hexagonal La2O3 [P-3m1], Co on La's site, charge -1, spin 3/2, about C3v symmetry / r2SCAN on HSE06 geometries / total spin population on the Co atoms 2.64 electrons / total spin population on the La atoms 0.03 electrons / total spin population on the O atoms 0.34 electrons
HfZrO4 (hafnium zirconium oxide) [Pc, monoclinic], Co incorporated on the Hf sublattice, polar orthorhombic polymorph, (001) planes occupied alternately by hafnium and zirconium, defect with net charge -2, electron spin 3/2 and symmetry close to C1 / r2SCAN on HSE06 geometries / total spin population on the Co atoms 2.71 electrons / total spin population on the Hf atoms 0.01 electrons / total spin population on the O atoms 0.27 electrons / total spin population on the Zr atoms 0.02 electrons